First-principles data

compound  space group  case  method  remark  result
Ca2Pt4Al3Si  P-4m2  neutral Ca-on-Pt antisite defect (site 1 of 3), 30-atom host supercell  HSE06  -  average DOS within approximately ±0.4 eV of the Fermi level 0.374 states/eV per atom
Mg3La2Pd2(1 0 0)  C2/m  14.4-Å-thick slab  rev-vdW-DF2  -  electron work function 3.02 eV
CsCl-type YbZn  -  -  PBEsol  -  average DOS within approximately ±0.4 eV of the Fermi level 4.392 states/eV per atom
Ti2TaW2N5  P3m1  P on the N site (next to 3 Ta and 3 Ti), 1 out of 20  SG4  doubtful: it includes the strain energy of another functional's geometry  substitutional energy 3.27 eV